Relaxed structures from a DFT study of AlH3F adsorbed on Al/Ru-terminated RuAl(110)

They can include metastable forms and reference structures, such as a clean host or a free molecule. Learned potentials proposed many of the starting structures, and made any amorphous part.

A slab (Al33FH3Ru32), relaxed in rev-vdW-DF2 with the first 32 atoms held:
69
Lattice="10.3674 0 0 -3.4558 9.7744 0 0 0 22.5" pbc="T T F"
Ru 0.864 1.222 6
Al 3.456 1.222 6
Ru 6.048 1.222 6
Al 8.639 1.222 6
Al 0 3.665 6
Ru 2.592 3.665 6
Al 5.184 3.665 6
Ru 7.776 3.665 6
Ru -0.864 6.109 6
Al 1.728 6.109 6
Ru 4.32 6.109 6
Al 6.912 6.109 6
Al -1.728 8.553 6
Ru 0.864 8.553 6
Al 3.456 8.553 6
Ru 6.048 8.553 6
Al 0 0 8.116
Ru 2.592 0 8.116
Al 5.184 0 8.116
Ru 7.776 0 8.116
Ru -0.864 2.444 8.116
Al 1.728 2.444 8.116
Ru 4.32 2.444 8.116
Al 6.912 2.444 8.116
Al -1.728 4.887 8.116
Ru 0.864 4.887 8.116
Al 3.456 4.887 8.116
Ru 6.048 4.887 8.116
Ru -2.592 7.331 8.116
Al 0 7.331 8.116
Ru 2.592 7.331 8.116
Al 5.184 7.331 8.116
Ru 0.85 1.22 10.202
Al 3.463 1.216 10.202
Ru 6.054 1.221 10.213
Al 8.642 1.227 10.234
Ru 2.589 3.679 10.202
Al 5.186 3.666 10.207
Ru 7.786 3.651 10.215
Ru -0.847 6.104 10.215
Al 1.723 6.105 10.234
Ru 4.311 6.114 10.207
Al 6.899 6.118 10.206
Ru 0.867 8.547 10.213
Al -1.727 8.55 10.207
Al 3.454 8.554 10.232
Ru 6.04 8.559 10.207
Al 0 3.665 10.251
Al 1.796 2.395 12.206
Al 8.492 4.991 12.221
Al 0.016 0.027 12.347
Ru 7.791 0.012 12.308
Ru 4.358 2.418 12.29
Al 3.437 4.863 12.346
Ru 5.982 4.898 12.297
Ru 2.585 7.312 12.308
Al 5.161 7.347 12.348
Ru 7.743 7.39 12.297
Ru -0.827 9.747 12.29
Al 1.762 9.75 12.349
Al 6.929 2.466 12.36
Al -0.016 7.307 12.36
Ru 9.505 2.422 12.517
Ru 0.885 4.892 12.517
H -0.625 4.108 13.154
H 9.308 2.12 14.161
H 1.103 5.182 14.161
Al 0.527 3.293 14.393
F 0.791 3.108 16.016

A slab (Al33FH3Ru32), relaxed in rev-vdW-DF2 with the first 32 atoms held:
69
Lattice="10.3674 0 0 -3.4558 9.7744 0 0 0 22.5" pbc="T T F"
Ru 0.864 1.222 6
Al 3.456 1.222 6
Ru 6.048 1.222 6
Al 8.639 1.222 6
Al 0 3.665 6
Ru 2.592 3.665 6
Al 5.184 3.665 6
Ru 7.776 3.665 6
Ru -0.864 6.109 6
Al 1.728 6.109 6
Ru 4.32 6.109 6
Al 6.912 6.109 6
Al -1.728 8.553 6
Ru 0.864 8.553 6
Al 3.456 8.553 6
Ru 6.048 8.553 6
Al 0 0 8.116
Ru 2.592 0 8.116
Al 5.184 0 8.116
Ru 7.776 0 8.116
Ru -0.864 2.444 8.116
Al 1.728 2.444 8.116
Ru 4.32 2.444 8.116
Al 6.912 2.444 8.116
Al -1.728 4.887 8.116
Ru 0.864 4.887 8.116
Al 3.456 4.887 8.116
Ru 6.048 4.887 8.116
Ru -2.592 7.331 8.116
Al 0 7.331 8.116
Ru 2.592 7.331 8.116
Al 5.184 7.331 8.116
Ru 0.864 1.22 10.21
Al 3.454 1.223 10.216
Ru 6.043 1.223 10.215
Al 8.632 1.222 10.201
Al 0.001 3.665 10.188
Ru 2.593 3.666 10.21
Al 5.178 3.656 10.197
Al 1.725 6.116 10.201
Ru 4.32 6.107 10.217
Al 6.909 6.111 10.226
Al -1.721 8.561 10.197
Ru 0.862 8.556 10.214
Al 3.454 8.554 10.201
Ru 6.049 8.553 10.217
Ru 7.781 3.682 10.253
Ru -0.878 6.099 10.253
Ru -0.823 2.425 12.263
Al 1.762 2.42 12.343
Ru 4.328 2.442 12.295
Ru 0.895 4.855 12.263
Ru 2.589 7.348 12.287
Al 5.192 7.325 12.33
Ru -0.86 9.767 12.295
Ru 4.303 9.771 12.287
Al 5.17 0.01 12.35
Al 6.93 2.446 12.351
Al 3.454 4.899 12.358
Ru 5.995 4.857 12.367
Al 0.003 7.313 12.351
Ru -2.581 7.39 12.367
Al 6.899 9.772 12.358
Al -1.702 4.869 12.49
H 5.879 4.51 13.994
H -2.292 7.615 13.994
F 8.571 4.936 14.423
Al 7.07 5.997 14.406
H 6.593 6.334 15.876

A slab (Al33FH3Ru32), relaxed in rev-vdW-DF2 with the first 32 atoms held:
69
Lattice="10.3674 0 0 -3.4558 9.7744 0 0 0 22.5" pbc="T T F"
Ru 0.864 1.222 6
Al 3.456 1.222 6
Ru 6.048 1.222 6
Al 8.639 1.222 6
Al 0 3.665 6
Ru 2.592 3.665 6
Al 5.184 3.665 6
Ru 7.776 3.665 6
Ru -0.864 6.109 6
Al 1.728 6.109 6
Ru 4.32 6.109 6
Al 6.912 6.109 6
Al -1.728 8.553 6
Ru 0.864 8.553 6
Al 3.456 8.553 6
Ru 6.048 8.553 6
Al 0 0 8.116
Ru 2.592 0 8.116
Al 5.184 0 8.116
Ru 7.776 0 8.116
Ru -0.864 2.444 8.116
Al 1.728 2.444 8.116
Ru 4.32 2.444 8.116
Al 6.912 2.444 8.116
Al -1.728 4.887 8.116
Ru 0.864 4.887 8.116
Al 3.456 4.887 8.116
Ru 6.048 4.887 8.116
Ru -2.592 7.331 8.116
Al 0 7.331 8.116
Ru 2.592 7.331 8.116
Al 5.184 7.331 8.116
Ru 0.865 1.219 10.208
Al 3.447 1.219 10.198
Ru 6.047 1.23 10.236
Al 8.64 1.222 10.189
Al -0.006 3.664 10.211
Ru 2.588 3.67 10.223
Al 5.178 3.669 10.23
Ru 7.768 3.663 10.236
Ru -0.865 6.112 10.217
Al 1.722 6.113 10.204
Ru 4.315 6.111 10.223
Al 6.912 6.119 10.197
Al -1.728 8.552 10.218
Ru 0.86 8.553 10.217
Al 3.455 8.558 10.211
Ru 6.05 8.553 10.208
Al 5.226 0.013 12.347
Ru -0.833 2.377 12.28
Al 8.642 4.843 12.347
Ru 0.858 4.9 12.29
Al 3.462 4.883 12.345
Ru -2.58 7.305 12.292
Ru 2.578 7.332 12.29
Al -3.392 9.729 12.34
Ru -0.835 9.771 12.291
Ru 4.393 9.768 12.279
Al 1.712 2.448 12.357
Ru 4.255 2.419 12.37
Al 6.935 2.428 12.364
Ru 6.051 4.957 12.368
Al -0.006 7.335 12.363
Al 5.174 7.344 12.356
H 4.339 1.919 13.964
H 6.557 5.047 13.959
H 7.016 2.371 14.145
Al 5.529 3.424 14.302
F 5.233 3.64 15.925
